A surface O atom (bonded to 3 Mo, and to Si of the adsorbate; 0.2 Å above the adsorbate-free surface's top heavy atom) beside reacted SiH2(NHtBu)2 (split into C8H21N2Si (on O) and H (on Mo)) on Mo(110)-(2×1) with 0.5 ML of O in threefold hollow sites (at a coverage of 0.55/nm²) was studied in RPBE ΔSCF on r2SCAN+rVV10 geometries (remark: its lab check passed, but had no case like this; other products may be lower), where its O 1s core-level binding energy (CLBE, Fermi-level reference, aligned to one measured peak) equals 531.70 eV.

CH$_{3}$N* dissociation to CH$_{2}$N* + H* on the CoSi$_{2}$(110) surface exposing both Co and Si was studied in harmonic transition-state theory on RPBE//rev-vdW-DF2, where its log10 k$_{f}$(200 °C) in s⁻¹ equals -1.4, its log10 k$_{f}$(300 °C) in s⁻¹ equals 0.9, its log10 k$_{f}$(400 °C) in s⁻¹ equals 2.5 and its log10 of the reverse rate constant in s⁻¹ at 300 °C, per site at unit coverages equals 7.3.